DFT results

| compound | space group | case | theory | cross-section at the first peak of the O K edge by the Bethe-Salpeter equation [Mb] |
|---|---|---|---|---|
| AlCs$_{2}$F$_{5}$HO | C2/m | element: O | the Bethe-Salpeter equation for an X-ray absorption spectrum (on r2SCAN's bands) | 5.93 |
| Br$_{3}$OTa | P2$_{1}$/m | - | the Bethe-Salpeter equation for an X-ray absorption spectrum (on r2SCAN's bands) | 3.64 |
| FNO | Pnma | - | the Bethe-Salpeter equation for an X-ray absorption spectrum (on r2SCAN's bands) | 4.75 |
| BeF$_{5}$NORu | P$\bar{1}$ | - | the Bethe-Salpeter equation for an X-ray absorption spectrum (on r2SCAN's bands) | 6.86 |